Computed values

With DFT (LDA), we obtain for AgCuAl2Te4 [I-42m] an incompressibility of 60 GPa.
With DFT-PBEsol, we obtain for Ge substituting for O (site 1 of 4) in Ba₂ZnO₃ [C2/c] (1 in 12) a substitution energy E_sub of 5.76 eV.